First-principles data

Formula	Functional	Shortest film–substrate distance [Å]	Interface dipole barrier [eV]
CuBr (110)/cubic PbTiO3 (110) interface	r2SCAN+rVV10	1.92	1.33